MgHfBi (P4/nmm) was studied in DFT-r2SCAN, where its lattice constant a equals 4.348 Å, its lattice constant c equals 7.548 Å, its density equals 9.582 g/cm³ and its mean distance to the nearest neighbour equals 3.018 Å.